bare β-Si3N4(0001), surface Si atom (bonded to 3 N, and to O of the adsorbate; 0.2 Å below the adsorbate-free surface's top heavy atom) beside reacted iPrOH (split into C3H7O (on Si) and H (on N)), coverage 0.67 per nm² / HSE06 ΔSCF on r²SCAN+rVV10 geometries (remark: its lab check passed, but had no case like this; the surface is metastable, as it has a lower form; other products may be lower) / core-level Si 2p3/2 binding energy (from the vacuum level of the adsorbate-free surface, calibrated to one measured line) 107.27 eV / core-level Si 2p3/2 binding-energy shift (relative to the substrate's own line) 0.46 eV
the gas-phase ligand exchange RhF6 + Ga(CH3)3 → Rh(CH3)F5 + Ga(CH3)2F / PBE0-D3(BJ)//ωB97X-D3(BJ) (remark: not checked against measurements; one step's saddle wasn't found in DFT) / transition-state enthalpy at 298 K (relative to the separated reactants, quartet path, step 1 of 2) -288.8 kJ/mol
α-cristobalite SiO2(101) with 4.9 single silanols per nm², N atom (in C2H7Cl2HfN2; bonded to H, N and Hf) of the adsorbed product of the step O-HfCl3* + Me2NNH2 → O-HfCl2(NHNMe2)* + HCl (earlier: HfCl4 binds at O-H and loses Cl as HCl), coverage 0.61 per nm² / PBEsol ΔSCF on r²SCAN+rVV10 geometries (remark: its lab check passed, but had no case like this; the product may have lower forms) / core-level N 1s binding energy (from the vacuum level of the adsorbate-free surface, calibrated to one measured line) 404.17 eV
zinc-blende GaP [F-43m], Os on Ga's site, net spin 1 μB at charge 0 and 2 μB at charge -1 / HSE (remark: the spin is unsure) / mass-weighted displacement ΔQ between the charge states (0/-1) 2.16 amu^½ Å / largest displacement of an atom between the charge states (0/-1) 0.10 Å